Calculated properties

According to HSE06, B on As's site in Al4Sb3As in P-43m (an ordered alloy) has a dNN(B–Al) at q = 0 of 2.11 Å, a magnitude of the B displacement from its lattice site for defect charge 0 of 0.06 Å, a dNN(B–Al) at q = -1 of 2.11 Å, a magnitude of the B displacement from its lattice site for defect charge -1 of 0.00 Å, a dNN(B–Al) at q = -2 of 2.11 Å and a magnitude of the B displacement from its lattice site for defect charge -2 of 0.01 Å.